First-principles data

rev-vdW-DF2 gives atomic N adsorbed on bare tetragonal W2N(001), of the β-Mo2N type (θ = 0.68 nm⁻²) (remark: the surface is metastable, as it has a lower form) a shortest bond from adsorbate N to surface W of 1.98 Å. r²SCAN on r²SCAN+rVV10 geometries predicts that a surface Co atom (bonded to 9 Co, and to S of the adsorbate; 0.1 Å above the adsorbate-free surface's top heavy atom; one of 3 alike) beside reacted COS (split into CO (on Co) and S (on Co)) on bare Co(0001) (coverage 1.19 per nm²) (remark: other products may be lower) has a Bader charge of Co (ground state) of 0.10 e, a Bader charge of Co (with the core hole, counting its charge) of -0.02 e, a local spin moment of Co (ground state) of 1.74 μB and a local spin moment of Co (with the core hole) of 0.41 μB. r2SCAN gives an O atom (bonded to 3 In and 1 Ga at 1.89 to 2.44 Å) in amorphous indium-gallium oxide (2:1 In:Ga) (quenched sample no. 7, free of defects) (remark: such values missed their lab check; a learned potential made the glass; the sign means little, as η is near 1) a quadrupole coupling C_Q of ¹⁷O of -2.31 MHz and a field-gradient asymmetry η of 0.94. r²SCAN-D4//ωB97X-D3(BJ) predicts that the gas-phase dissociation La(NMe2)2(OH) → La(NMe2)2 + OH (remark: not checked against measurements) has a bond dissociation energy at 0 K of 5.01 eV.